Simulation summary

Formula	Symmetry	Theory	Remark	Bulk/shear modulus ratio	vl [km s⁻¹]	Transverse sound velocity [km s⁻¹]	Debye velocity [km s⁻¹]	Characteristic Debye temperature Θ [K]	Minimum phonon thermal conductivity [W m-1 K-1]
Fe4Mo	No. 87	r2SCAN meta-GGA	metallic, and in good metals electrons carry most of the heat	2.28	6.04	3.18	3.55	458	1.3